Simulation summary

isolated slab with 8 metal-atom layers built from bulk ferroelectric Pca21 ZrO2 in the (001) orientation, polar axis ∥ c, bare, relaxed in-plane cell, as-cut areas, +/− faces defined by as-cut P / r2SCAN+rVV10 (remark: not checked against measurements) / energy of the crystal that it was cut from relative to the bulk monoclinic (P21/c) phase: 34.8 meV per cation
a free-standing (110) film of 6 cation layers cut from tetragonal (P42/nmc) Hf0.5Zr0.5O2, indexed on a 3.6 × 3.6 × 5.2 Å cell, Hf and Zr in alternate planes, with 2 HCl taken up on each face per 26 Å² cell / HSE06 on r2SCAN+rVV10 geometries (remark: not checked against measurements) / energy of the crystal that it was cut from relative to the bulk monoclinic (P21/c) phase: 124.8 meV per cation
substrate-free HfO2 film 2 cation layers thick, cut parallel to the (100) plane of the non-polar Pbcn crystal, pristine surface, indexed using lattice parameters 4.9, 5.7 and 5.2 Å / LDA on r2SCAN+rVV10 geometries (remark: not checked against measurements) / energy of the crystal that it was cut from relative to the bulk monoclinic (P21/c) phase: 184.9 meV per cation